Calculated properties

With GGA-PBEsol, we obtain for GeGa2Te4 in I-4, #82 a volume of 32.2 Å^3/atom.
Calculations on Sr2OTe in Cmcm, #63 with HSE yield a volume of 28.6 Å^3/atom.